Within rVV10, In2TeSe (Cm) (+2% uniaxial strain along [010]) (remark: doubtful: it relaxed to a cell whose proportions differ from the given one's by over 8%) is found to have a lowest zone-center optical phonon frequency (negative if imaginary) of 47.02 cm⁻¹.